Computed values

r2SCAN+rVV10 run on densified amorphous SiO2, one Kr atom, at one cell's lowest site, centred 2.97 Å from the nearest atom of the undisturbed glass, closest contact Kr to O 3.09 Å (remark: not checked against measurements; the glass is a bond-switching model) finished: solution energy (relative to the free gas, negative if bound) = -0.22 eV, solution-energy zero-point correction ΔE_ZPE = 0.01 eV
RPBE//r2SCAN+rVV10 run on Ga2O3(010) (β phase, bare surface), reaction Ga* + CH3SH(g) → Ga(SCH3)* + H* (on O) at a top Ga atom (originally bonded to 3 O), 1.37 nm² cell (remark: not checked against measurements; the surface is metastable, as it has a lower form) finished: reaction energy of the ligand uptake step = -2.26 eV
transition-state theory on RPBE with r2SCAN+rVV10's prefactor run on single tantalum atom on the (111) face of platinum (remark: the same calculation in r2SCAN+rVV10 missed its lab check on barriers) finished: Γ_hop per path in the easiest direction at 25 °C = 5e+08 s⁻¹, Γ_hop per path in the easiest direction at 100 °C = 2.9e+09 s⁻¹, Γ_hop per path in the easiest direction at 250 °C = 2.2e+10 s⁻¹, Γ_hop per path in the easiest direction at 400 °C = 6.7e+10 s⁻¹
r2SCAN+rVV10 run on GaN(0001), with three Cl for every four top Ga atoms, etch step *GaCl2 + *N + HF(g) + HF(g) → *GaCl2-F + *N-H + HF(g) (HF splitting its H-F bond over GaCl2 and N, with a second HF as the proton's relay), 1.05 nm² cell (remark: not checked against measurements; a higher saddle may lie on the way; other bonds change too; the polar slab has an unscreened field; the saddle covers only a later part of the step) finished: reaction barrier with respect to the adsorbed reactant = 1.86 eV, energy of the transition state relative to the isolated reactants = 0.66 eV, overall activation energy with desorption included, taken as the largest climb from any state to a later one = 1.86 eV
rev-vdW-DF2 run on CH3CCHCCH* on ScSi(010) (Sc/Si termination, cell with c < a < b) finished: shortest adsorbate-to-substrate C–Si bond distance = 1.92 Å, shortest adsorbate-to-substrate C–Sc bond distance = 2.31 Å, maximum C–C bond distance in the adsorbate = 1.52 Å
B3LYP-D4/C-PCM run on the aqueous cleavage of the Si-N bond of Si(NH2)2(OH)-NHSiH3 (a cluster model of silicon nitride) by F⁻ with NH4⁺, 3 further explicit waters, etchant at 1 mol/L, its parts already together, associative path (remark: this method missed its lab check; probably overstates the barrier, as another protonated group would leave first; ωB97M-V's Si-N barriers are far below those from measured etch rates) finished: Gibbs energy change at 25 °C on going from the structure at the foot of the ωB97M-V barrier to the one at its top = 45.8 kJ/mol
RPBE on rescaled rev-vdW-DF2 geometries run on substitutional B impurity at a lattice site 4.6 Å beneath the (10-10) surface of Ru (remark: the same calculation in rev-vdW-DF2 missed its lab check on pure metals) finished: substitutional impurity formation energy (μ_B set by gaseous BH3 minus 3/2 H2, μ_Ru by bulk solid Ru) = 1.09 eV
PBEsol run on AuAl [P21/m], randomly placed Al vacancies, 6.0 per 100 lattice sites, or 12% of the Al sites (remark: the perfect host distorts too; a cell changed shape, which a film might not allow) finished: atomic RMSD from ideal lattice sites = 0.17 Å, largest principal strain against the perfect crystal at equal volume (in any cell, uncertain by up to 2 points) = 4.7 %
r²SCAN run on asymmetric 48.2° grain boundary (5 -7 1)/(-1 -1 1) (Σ15) in CsCl-type RuAl (remark: not checked against measurements) finished: grain boundary formation energy = 1.72 J/m^2
r2SCAN+rVV10 run on vacancy-compensated Be-doped Pca2₁ Hf0.5Zr0.5O2, Be on 3.12% of cation sites and vacancies on 1.56% of O sites, (001) film at 0% biaxial strain, one quasi-random Zr16Hf15BeO63 cell (remark: not checked against measurements) finished: average low-frequency dielectric constant at constant strain = 22.6, εzz^S (static, z along the film normal) = 24.1, one third of the trace of the optical dielectric tensor = 4.81, static dielectric constant along the long a axis at fixed strain = 19.4, ε22(0), electronic plus ionic, at fixed strain = 24.1, clamped static relative permittivity along the polar axis c = 24.1
PBEsol run on bare Si(001) slab with the (2×1) reconstruction, band of the antisymmetric Si-H stretch of SiH2 bonded to two Ge (one mode per cell) at the reacting site after the step SiH2(g) → SiH2* (at neighbouring atoms of two dimers in one row (bare Ge and bare Ge)), 2.4 nm² cell (remark: the product may have lower forms) finished: average bond length for the stretching mode = 1.507 Å
r2SCAN+rVV10 run on vacuum-separated HfO2 (001) slab containing 6 cation planes and constructed from the tetragonal structure (space group P42/nmc), indexed on a 3.6 × 3.6 × 5.2 Å cell, with 2 × (O added as a peroxide) on each face per 25 Å² cell (remark: the same calculation in HSE06 missed its lab check; it may have no barrier to the lower form; only metastable; the k-mesh can miss a band edge) finished: bulk-referenced ionization potential on the side with the higher vacuum level = 9.41 eV, bulk-based ionization potential (IP) of the surface with lower E_vac = 7.87 eV
ωB97M-V//ωB97X-D3(BJ) run on gaseous CoI(CO)2, name: dicarbonyliodocobalt (remark: not checked against measurements; spin-contaminated; probably a little low, as the bonds to iodine come out too short) finished: vertical electron affinity = 1.30 eV, E(neutral) − E(anion) at the anion's equilibrium geometry = 2.00 eV
rev-vdW-DF2 run on the reaction (CH3)3CN* → CH3C(CH2)(CH3)N* + H* on Si-terminated TaSi2(10-12) (remark: not checked against measurements) finished: energy of reaction with all species adsorbed separately = -0.34 eV
LAK on r2SCAN geometries run on amorphous In-Ga-Zn oxide (In:Ga:Zn = 2:1:3), Zn atom (neighbours O at 1.89, 1.99, 2.02 and 2.04 Å; nearest metal In at 3.03 Å; 5.02 Å from the defect) at an O vacancy holding one H (charge 0; as H on metal; the missing O was bonded to 2 In and 2 Zn; nearest metals Zn at 1.9 Å, In at 2.0 Å, Zn at 2.0 Å, In at 2.5 Å and In at 3.5 Å) (remark: a learned potential made the glass; it may ionize in a larger cell; this form is never the stable one in HSE06) finished: l = 0 component of the spin population in the atom's PAW augmentation sphere = 0.006 electrons, spin-up minus spin-down p occupancy of the atom's PAW sphere = 0.005 electrons, d-projected spin population within the atomic PAW sphere = 0.001 electrons
PBE0-D3(BJ)//ωB97X-D3(BJ) run on gas-phase dissociative ionization e⁻ + RuCp(SiH3)(CO)2 → Ru(SiH3)(CO)2 + Cp⁺ + 2 e⁻ (remark: not checked against measurements) finished: minimum energy thermochemically required for the reaction at 0 K = 12.79 eV
HSE06 run on V_O–N complex near the a-Al2O3/a-InGaZnO4 interface, 5.1 Å into the amorphous Al2O3 from interface 2 (remark: one site in one model; includes a wider rearrangement of the stack; not checked against measurements) finished: binding energy of N relative to a free N atom (positive if bound), charge state +1 before and after binding = 4.27 eV
PBEsol run on polar orthorhombic (Pca21) ZrO2 with Ga on 6.25% of the cation sites and compensating vacancies on 1.56% of the O sites, (001) film at -1% biaxial strain, one quasi-random Zr30Ga2O63 cell, single domain, axis 1 the long one and 3 along the polarization as counted from fluorite (remark: not checked against measurements) finished: stiffness tensor element c11 = 347 GPa, stiffness tensor element c22 = 378 GPa, stiffness tensor element c33 = 389 GPa, stiffness tensor element c23 = 138 GPa, stiffness tensor element c13 = 112 GPa, stiffness tensor element c12 = 157 GPa
r²SCAN run on non-crystalline InGaZnO4 formed by cooling at 3 kelvin per picosecond, Zn atom (bonded to 5 O at 1.92 to 2.29 Å), defect-free, quenched sample 2 (remark: such values missed their lab check; a learned potential made the glass; the sign means little, as η is near 1) finished: ⁶⁷Zn quadrupolar coupling constant C_Q = -24.9 MHz, quadrupole asymmetry parameter η = 0.98
RPBE on r2SCAN+rVV10 geometries run on Cs adatom on suspended graphene with a double vacancy in which 4 of the edge carbons are substituted by O (remark: not checked against measurements) finished: cross-layer diffusion barrier starting at the landing site = 5.72 eV
r2SCAN with semicore states run on amorphous In-Ga-Zn oxide (In:Ga:Zn = 2:2:1), O atom (bonded to 2 In, 1 Ga and 1 Zn at 1.81 to 2.51 Å), defect-free, quenched sample 8 (remark: such values missed their lab check; a learned potential made the glass; the sign means little, as η is near 1) finished: ¹⁷O NMR quadrupolar coupling parameter C_Q = -2.50 MHz
RPBE//rev-vdW-DF2 run on hydrogen transfer from adsorbed CH3C(CH)CH2 to the N-terminated ε-TaN(10-11) surface to form adsorbed CH3C(CH)CH finished: activation barrier relative to the adsorbed reactant = 0.48 eV
HSE06 run on sphalerite zinc selenide, interstitial N atom (N(i)), with the pure elements as reservoirs (remark: a lower state may be missing; not checked against measurements) finished: defect formation energy at mid-gap = 4.04 eV, equilibrium charge state for a mid-gap Fermi level = 0.00 e, formation energy at the VBM for charge state +1 = 3.39 eV, formation energy at the VBM for charge state 0 = 4.04 eV, formation energy at the VBM for charge state -1 = 5.90 eV
r2SCAN+rVV10 on rescaled rev-vdW-DF2 geometries run on substitutional C at a top-layer Si site of the Si-terminated Mo3Si(110) surface (remark: the same calculation in rev-vdW-DF2 missed its lab check on pure metals) finished: substitution energy of C for Si (C referenced to gas-phase CH4 minus 2 H2, Si to solid Si) = 3.35 eV, energy of segregation from the corresponding site 3.2 Å deep to this site (negative if favorable) = -1.92 eV